First-principles data

ωB97X-D3(BJ) gives gaseous PH2 (name: phosphorus dihydride) a harmonic vibrational frequency of mode 1 of 3 (ascending order) of 1141 cm-1, a harmonic vibrational frequency of mode 2 of 3 (ascending order) of 2431 cm-1 and a harmonic vibrational frequency of mode 3 of 3 (ascending order) of 2438 cm-1.
r²SCAN with half a core hole gives an O atom (neighbours Zn at 1.95 Å (which has 4 O), Zn at 1.97 Å (3 O), Zn at 2.00 Å (4 O), In at 2.30 Å (5 O); 1.88 Å from the defect) at an O vacancy (charge +2; the missing O was bonded to 1 In and 3 Zn; nearest metals In at 2.0 Å, Zn at 2.4 Å, Zn at 2.4 Å, Zn at 2.5 Å and Zn at 3.1 Å) in amorphous 1:1:4 indium-gallium-zinc oxide (remark: such values missed their lab check; a learned potential made the glass) an O K-edge XANES onset shift (same atom, with defect minus without) of -0.37 eV and a centre-of-gravity shift of the O K-edge absorption spectrum with respect to the same atom in the defect-free cell of -0.15 eV.
r2SCAN meta-GGA predicts that layered hexagonal (held flat) Ga0.75Sc0.25N with Lu on 2.08% of the cation sites (stress-free, one quasi-random Ga35Sc12LuN48 cell) (remark: not checked against measurements) has a lattice parameter a of 3.430 Å and a c-axis length of 4.597 Å.
LAK on r²SCAN geometries gives an O atom (bonded to 1 In and 3 Zn; 3.49 Å from the defect) at interstitial H (charge -1; as a hydroxyl; nearest metals Zn at 2.4 Å, Zn at 2.4 Å, Zn at 2.5 Å, In at 2.7 Å and Ga at 2.8 Å) in am-InGaZnO₄ (remark: such values missed their lab check; a learned potential made the glass; metals trap two of the electrons, and in HSE06 such forms are almost never as stable as charge +1; includes a lasting rearrangement of the glass) a ¹⁷O quadrupole coupling C_Q (eQV_zz/h) of 2.01 MHz.
r²SCAN + Landauer transport predicts that the Σ57 (871)[-111] symmetric tilt grain boundary in bcc Mo (remark: this method missed its lab check) has a specific resistance of 0.575 fΩ m², a mean electron reflectance of 40.2 % and an area-normalized Landauer conductance of 0.6979 ×10¹⁵ S/m².
r²SCAN+rVV10 gives the etch step (*Ge)(*GeH)(*Si)Si(OH) + HF(g) → (*Ge)(*GeH)SiF(OH) + *SiH (HF breaking the Si-Si back bond) on Si₀.₅Ge₀.₅(100) surface with OH on the Si atom and H on the Ge atom of every dimer, on alternating sides of the dimer row (at the Si that starts bonded to O at 1.66, Si at 2.36, Ge at 2.40 and Ge at 2.47 Å, whose 2.36 Å bond breaks, 1.22 nm² cell) (remark: one random arrangement of the alloy) a Si-F distance at the transition state (a bond that the reaction forms) of 2.14 Å, a Si-H distance at the transition state (a bond that the reaction forms) of 1.68 Å, a fluorine–hydrogen separation in the transition state for the bond that breaks of 1.36 Å, a TS bond distance of the Si–Si bond cleaved in the reaction of 2.70 Å and a lower bound on the imaginary frequency of the transition state of 771 cm-1.
r²SCAN+rVV10 predicts that the reaction SiH3CH3(g) → SiH2CH3* + H* (dissociative adsorption) at the two atoms of one dimer (bare Ge and bare Ge) on clean germanium (001) 2×1 surface under an equibiaxial in-plane strain of +1.5% (2.64 nm² cell) has a d(Si–Ge) at the TS (bond formed) of 2.73 Å, a d(H–Ge) at the TS (bond formed) of 1.68 Å, a transition-state interatomic distance of the Si–H bond broken in the reaction of 1.78 Å and a lower bound on the imaginary frequency of the transition state of 231 cm-1.
rev-vdW-DF2 predicts that H adatoms on the Si-terminated (011) surface of IrSi (axes b < a < c) (1.57 nm² cell) (remark: not checked against measurements; the thin slab's top layer has slid) has an E_form per adsorbate (mean, 15.3 nm⁻², H₂(g) reference) of -0.41 eV.